{"formula": "1L MoTe2/Y (10-10)", "xc": "r2SCAN+rVV10 with HSE06 band edges", "remark": "the sheet didn't stay whole; this method failed a lab check: a barrier's change between two contacts, against spectra", "electron injection barrier [eV]": 0.752, "hole injection barrier [eV]": 0.624}
{"formula": "Sc(0001) on NaF(110) (rock salt structure)", "xc": "r2SCAN+rVV10 with HSE06 band edges", "electron injection barrier [eV]": 1.23}
{"formula": "monolayer MoSSe (S side down) on RuAl(110)", "xc": "r2SCAN+rVV10 with HSE06 band edges", "remark": "this method failed a lab check: a barrier's change between two contacts, against spectra", "electron injection barrier [eV]": 0.662, "hole injection barrier [eV]": 1.29}
{"formula": "GaN–a-Be0.6Ta0.4O1.6 interface", "xc": "r2SCAN with hybrid band edges", "remark": "a learned potential made the glass; this method failed a lab check: barrier for electrons", "conduction band offset ΔE_c (positive if lower in GaN) [eV]": 1.81}
{"formula": "Cmcm NiB(110) on Pmc21 AlInN2(100) [wurtzite (11-20)]", "xc": "r2SCAN+rVV10 with HSE06 band edges", "remark": "this method failed a lab check: a barrier's change between two metals on one substrate", "electron injection barrier [eV]": 0.323, "hole injection barrier [eV]": 2.19}
{"formula": "Fm-3m CoSi2(110) on Immm Li2PdO2(001)", "xc": "r2SCAN+rVV10 with HSE06 band edges", "remark": "this method failed a lab check: a barrier's change between two metals on one substrate", "electron injection barrier [eV]": 1.66, "hole injection barrier [eV]": 1.59}
{"formula": "Nb3Sn (110) [Pm-3n] deposited on HfO2 (110) [Fm-3m], fit 2", "xc": "r2SCAN+rVV10 with HSE06 band edges", "remark": "this method failed a lab check: a barrier's change between two metals on one substrate", "electron injection barrier [eV]": 1.13, "hole injection barrier [eV]": 4.30}
{"formula": "1L α-In2Se3 (octahedral In down)/Rh (100)", "xc": "r2SCAN+rVV10 with HSE06 band edges", "remark": "the sheet didn't stay whole; this method failed a lab check: a barrier's change between two contacts, against spectra", "electron injection barrier [eV]": -0.109, "hole injection barrier [eV]": 1.65}
{"formula": "NiGe/AlP (110)", "xc": "r2SCAN with HSE06 band edges", "remark": "this method failed a lab check: a barrier's change between two contacts on one III–V crystal; this method failed a lab check: a barrier's change between two nitrides or other such compounds on Si or Ge", "electron injection barrier [eV]": 0.832, "hole injection barrier [eV]": 1.43}
{"formula": "Pmmn Cu3Al(001) on R-3m NaYS2(0001)", "xc": "r2SCAN+rVV10 with HSE06 band edges", "remark": "this method failed a lab check: a barrier's change between two metals on one substrate", "electron injection barrier [eV]": 2.62, "hole injection barrier [eV]": 0.558}
{"formula": "PdCoO2 (01-15) [R-3m] deposited on CdSe (10-10) [P6_3mc]", "xc": "r2SCAN+rVV10 with HSE06 band edges", "remark": "this method failed a lab check: a barrier's change between two metals on one substrate", "electron injection barrier [eV]": -0.154, "hole injection barrier [eV]": 1.61}
{"formula": "MoSi2 (110) [I4/mmm] deposited on MoTe2 (0001) [P6_3/mmc], fit 2", "xc": "r2SCAN+rVV10 with HSE06 band edges", "remark": "this method failed a lab check: a barrier's change between two metals on one substrate", "electron injection barrier [eV]": 0.319, "hole injection barrier [eV]": 0.889}
{"formula": "Nb2Se3 (10-1) [P2_1/m] deposited on LiI (110) [Fm-3m]", "xc": "r2SCAN+rVV10 with HSE06 band edges", "remark": "this method failed a lab check: a barrier's change between two metals on one substrate", "electron injection barrier [eV]": 3.37, "hole injection barrier [eV]": 1.59}
{"formula": "Pm-3m TbHg(100) on Fm-3m BaF2(111)", "xc": "r2SCAN+rVV10 with HSE06 band edges", "remark": "this method failed a lab check: a barrier's change between two metals on one substrate; 4f levels left out", "electron injection barrier [eV]": 1.19, "hole injection barrier [eV]": 7.64}
{"formula": "Cu (100) [Fm-3m] deposited on InGaP2 (001) [P-4m2] [zincblende (100)]", "xc": "r2SCAN+rVV10 with HSE06 band edges", "remark": "this method failed a lab check: a barrier's change between two metals on one substrate", "electron injection barrier [eV]": 1.05, "hole injection barrier [eV]": 0.732}
{"formula": "1L arsenene/Au (100)", "xc": "r2SCAN+rVV10 with HSE06 band edges", "remark": "this method failed a lab check: a barrier's change between two contacts, against spectra", "electron injection barrier [eV]": 0.729, "hole injection barrier [eV]": 1.38}
{"formula": "NdGa2 (0001) [P6/mmm] deposited on CdSe (0001)B [P6_3mc], fit 3", "xc": "r2SCAN+rVV10 with HSE06 band edges", "remark": "this method failed a lab check: a barrier's change between two metals on one substrate; 4f levels left out", "electron injection barrier [eV]": 0.0884, "hole injection barrier [eV]": 1.37}
{"formula": "Fm-3m Ag(110) on P213 ZrOS(110)", "xc": "r2SCAN+rVV10 with HSE06 band edges", "remark": "this method failed a lab check: a barrier's change between two metals on one substrate", "electron injection barrier [eV]": 0.973, "hole injection barrier [eV]": 2.51}
{"formula": "Ag3Sn (100) [Pmmn] deposited on BaBiO3 (001) [C2/m]", "xc": "r2SCAN+rVV10 with HSE06 band edges", "remark": "this method failed a lab check: a barrier's change between two metals on one substrate", "electron injection barrier [eV]": 0.111, "hole injection barrier [eV]": 0.477}
{"formula": "LaGa2 (10-11) [P6/mmm] deposited on AgScO2 (0001) [R-3m]", "xc": "r2SCAN+rVV10 with HSE06 band edges", "remark": "this method failed a lab check: a barrier's change between two metals on one substrate", "electron injection barrier [eV]": 0.277, "hole injection barrier [eV]": 3.24}
{"formula": "GaN–a-P0.8Ga0.2O2.3 interface", "xc": "r2SCAN with hybrid band edges", "remark": "a learned potential made the glass; this method failed a lab check: barrier for electrons", "conduction band offset ΔE_c (positive if lower in GaN) [eV]": 4.35}
{"formula": "Ru (0001) on a CaO (001) (rock salt structure) substrate", "xc": "r2SCAN+rVV10 with HSE06 band edges", "electron injection barrier [eV]": 2.60}
{"formula": "GaN–a-Hf0.9Lu0.1O1.95 interface", "xc": "r2SCAN with hybrid band edges", "remark": "a learned potential made the glass; this method failed a lab check: barrier for electrons", "conduction band offset ΔE_c (positive if lower in GaN) [eV]": 1.82}
{"formula": "YSb (100) [Fm-3m] deposited on CaCN2 (01-12) [R-3m]", "xc": "r2SCAN+rVV10 with HSE06 band edges", "remark": "this method failed a lab check: a barrier's change between two metals on one substrate", "electron injection barrier [eV]": 2.27, "hole injection barrier [eV]": 2.58}
{"formula": "EuSi2 on AlAs(001)", "xc": "r2SCAN with HSE06 band edges", "remark": "this method failed a lab check: a barrier's change between two contacts on one III–V crystal; this method failed a lab check: a barrier's change between two nitrides or other such compounds on Si or Ge", "electron injection barrier [eV]": 1.04, "hole injection barrier [eV]": 0.950}
{"formula": "PtGe2 (101) [Pnnm] deposited on BN (0001) [P6_3/mmc]", "xc": "r2SCAN+rVV10 with HSE06 band edges", "remark": "this method failed a lab check: a barrier's change between two metals on one substrate", "electron injection barrier [eV]": 3.04, "hole injection barrier [eV]": 2.48}
{"formula": "Ag (111) [Fm-3m] deposited on BaZnO2 (0001) [P3_121]", "xc": "r2SCAN+rVV10 with HSE06 band edges", "remark": "this method failed a lab check: a barrier's change between two metals on one substrate", "electron injection barrier [eV]": 1.80, "hole injection barrier [eV]": 2.18}
{"formula": "YPt2 (110) [Fd-3m] deposited on Al2O3 (100) [C2/m]", "xc": "r2SCAN+rVV10 with HSE06 band edges", "remark": "this method failed a lab check: a barrier's change between two metals on one substrate", "electron injection barrier [eV]": 1.90, "hole injection barrier [eV]": 4.74}
{"formula": "TiAl3 (101) [I4/mmm] deposited on ZnTe (110) [F-43m], fit 2", "xc": "r2SCAN+rVV10 with HSE06 band edges", "remark": "this method failed a lab check: a barrier's change between two metals on one substrate", "electron injection barrier [eV]": 0.949, "hole injection barrier [eV]": 1.09}
{"formula": "P63/mmc Hf(0001) on P-4m2 Si3Ge(112) [diamond structure (110)]", "xc": "r2SCAN+rVV10 with HSE06 band edges", "remark": "this method failed a lab check: a barrier's change between two metals on one substrate", "electron injection barrier [eV]": 0.337, "hole injection barrier [eV]": 0.488}
{"formula": "P4/mmm Ba2Nb5O9(001) on Cmcm SnSe(010)", "xc": "r2SCAN+rVV10 with HSE06 band edges", "remark": "this method failed a lab check: a barrier's change between two metals on one substrate", "electron injection barrier [eV]": -0.319, "hole injection barrier [eV]": 0.809}
{"formula": "V/Cd2SeTe (110)", "xc": "r2SCAN with HSE06 band edges", "remark": "this method failed a lab check: a barrier's change between two contacts on one III–V crystal; this method failed a lab check: a barrier's change between two nitrides or other such compounds on Si or Ge", "electron injection barrier [eV]": -0.362, "hole injection barrier [eV]": 1.46}